DFT results

DD-PBE0 on HSE06 geometries predicts that Si-site Al adjacent to Si on the Hf site in tetragonal HfSiO4 [I4_1/amd] (charge 0, spin 1/2, about C1 symmetry, nucleus: Al with 4 O at 1.73 to 1.87 Å, part of the defect, 1.87 Å from the atom with the most spin) (remark: a lower, rearranged state exists; the sign means little, as η is near 1) has a quadrupole coupling constant CQ(²⁷Al) of 7.88 MHz. DD-PBE0 on HSE06 geometries gives Al-site Pd in wurtzite AlN (charge +1, spin 1, about C3v symmetry, nucleus: Al with 4 N at 1.87 to 1.89 Å, 3.18 Å from the atom with the most spin, mean of 6 alike) a quadrupole coupling constant CQ(²⁷Al) of -2.61 MHz and a spin density integrated over the atom's Voronoi cell of 0.009 electrons. DD-PBE0 on HSE06 geometries predicts that Al-site Au in alpha-Al2O3 (charge -1, spin 1/2, about C1 symmetry, nucleus: Al with 6 O at 1.84 to 2.01 Å, 2.86 Å from the atom with the most spin) has a quadrupole coupling constant CQ(²⁷Al) of 1.85 MHz and a spin density integrated over the atom's Voronoi cell of -0.003 electrons. PBEsol on HSE06 geometries predicts that Zr-site Al adjacent to Hf-site Ta in ordered Hf0.5Zr0.5O2 [Pc] (polar orthorhombic phase, Hf and Zr in alternate (001) planes, charge +1, spin 1/2, about C1 symmetry, nucleus: Al with 6 O at 1.92 to 1.98 Å, part of the defect, 1.96 Å from the atom with the most spin) (remark: a lower, rearranged state exists) has a quadrupole coupling constant CQ(²⁷Al) of 3.17 MHz and a spin density integrated over the atom's Voronoi cell of -0.007 electrons. PBEsol on HSE06 geometries predicts that Si-site Al adjacent to O-site S in α-quartz SiO2 (charge 0, spin 1/2, about C1 symmetry, nucleus: Al with 3 O at 1.69 to 1.71 Å and 1 S at 2.33 Å, part of the defect, 2.33 Å from the atom with the most spin) has a quadrupole coupling constant CQ(²⁷Al) of 19.0 MHz and a spin density integrated over the atom's Voronoi cell of -0.005 electrons. HSE06 predicts that Zr-site Al adjacent to Zr-site Y in monoclinic ZrO2 [P2_1/c] (charge -1, spin 1/2, about C1 symmetry, nucleus: Al with 6 O at 1.86 to 2.12 Å, part of the defect, 1.89 Å from the atom with the most spin) (remark: this charge is never the stable one) has a quadrupole coupling constant CQ(²⁷Al) of -3.01 MHz, an asymmetry of the EFG tensor of 0.53, a spin density integrated over the atom's Voronoi cell of -0.005 electrons, a spin-up minus spin-down s occupation in the atom's PAW sphere of -0.002 electrons, a l = 1 component of the spin population in the atom's PAW sphere of -0.003 electrons and a d-orbital spin population in the atom's PAW sphere of -0.001 electrons.